DFT results

* KB21H18 (space group C2, No. 5): DFT (r2SCAN) bulk modulus 10 GPa
* ZrAuZn4 (space group P6/mmm, No. 191): DFT (r2SCAN) bulk modulus 117 GPa
* Cs3Ho2Br9 (space group R-3c, No. 167): r2SCAN+rVV10 bulk modulus 16 GPa
* Ca2VIr3 (space group P63/mmc): DFT (r2SCAN) bulk modulus 159 GPa
* Sr3Pd4Sn2 (space group C2/m, No. 12): DFT (r2SCAN) bulk modulus 62 GPa
* HfTaIr6 (space group P4/mmm, No. 123): DFT (r2SCAN) bulk modulus 325 GPa
* La3SiN (space group Pnma, No. 62): r2SCAN+rVV10 bulk modulus 75 GPa
* V2WSe6 (space group C2/m): r2SCAN+rVV10 bulk modulus 39 GPa
* SrSc2Te4 (space group Cmcm, No. 63): r2SCAN+rVV10 bulk modulus 49 GPa
* PdAsTe (space group P213, No. 198): DFT (r2SCAN) bulk modulus 96 GPa
* beryllium diphosphide (space group C2/c, No. 15): DFT (r2SCAN) bulk modulus 95 GPa
* BaCa6Mg2 (space group C2/m, No. 12): DFT (r2SCAN) bulk modulus 19 GPa
* SrInAl (space group C2/m, No. 12): DFT (r2SCAN) bulk modulus 44 GPa
* Ba4InSbO8 (space group Cmmm, No. 65): DFT (r2SCAN) bulk modulus 105 GPa
* ScNiRu2Ga4 (space group R-3m, No. 166): DFT (r2SCAN) bulk modulus 115 GPa
* Sc2IrSn (space group P4/mmm): DFT (r2SCAN) bulk modulus 102 GPa